1. added Pd atom in a-Si$_3$N$_4$, in charge state +2, E$_F$ = (E$_{VBM}$ + E$_{CBM}$)/2, averaged over the most favourable site per cell: PBEsol on r²SCAN geometries (remark: not checked against measurements; a learned potential made the glass; the guest binds to a flaw of the glass in some cells; the glass settled further in some cells) incorporation energy with respect to bulk Pd 3.04 eV, solution energy with a gas-phase Pd atom as reference -1.40 eV
2. single Rh impurity atom in a borosilicate glass of composition four B to 15 Si, for q = 0, averaged over cells with only the lowest-energy site of each counted: HSE06 on r²SCAN geometries (remark: not checked against measurements; the glass is a bond-switching model) solution energy with a gas-phase Rh atom as reference -0.91 eV